First-principles data

According to HSE06 hybrid DFT, an Al–Au defect pair (Al_Si–Au_Si) in diamond cubic silicon (Fd3̄m) (charge +1, spin 1/2, about Cs symmetry, nucleus: Si with 4 Si at 2.35 to 2.36 Å, 3.74 Å from the atom with the most spin, mean of 2 alike) has an atomic spin population (Voronoi partitioning) of 0.030 electrons, a site-projected net spin of s character (PAW sphere) of 0.002 electrons, a N_p↑ − N_p↓ in the atom's PAW sphere of 0.013 electrons and a d contribution to the site's PAW-sphere spin magnetisation of 0.001 electrons.
According to r2SCAN on HSE06 geometries, an Al–O defect pair (Al_Si–Oᵢ) in β-silicon nitride (charge +1, spin 1, about C1 symmetry, nucleus: Si with 4 N at 1.71 to 1.78 Å, 1.78 Å from the atom with the most spin) has an atomic spin population (Voronoi partitioning) of -0.003 electrons.
According to DD-PBE0 on HSE06 geometries, a B–O defect pair (B_C–Oᵢ) in 4H-silicon carbide (P6₃mc) (4H polytype, charge 0, spin 1/2, on the hexagonal site of C, about Cs symmetry, nucleus: Si with 3 C at 1.87 to 1.89 Å and 1 B at 1.89 Å, 1.89 Å from the atom with the most spin, mean of 2 alike) (remark: this charge is never the stable one) has an atomic spin population (Voronoi partitioning) of 0.015 electrons.
According to r2SCAN on HSE06 geometries, Ti on Hf's site next to a vacancy of O in monoclinic HfO2 (P21/c) (charge -1, spin 1/2, on the O site with 3 Hf at a mean 2.08 Å, about C1 symmetry, nucleus: Hf with 6 O at 2.03 to 2.28 Å, 3.79 Å from the atom with the most spin) has an atomic spin population (Voronoi partitioning) of -0.100 electrons.